Crystal  Space group  Case  Theory  Remark  Surface energy [J/m2]
Ba2Ir2BGe2  C2/m  (010) surface, 6.4 Å film  r²SCAN+SOC  doubtful: it includes the strain energy of another functional's geometry  1.1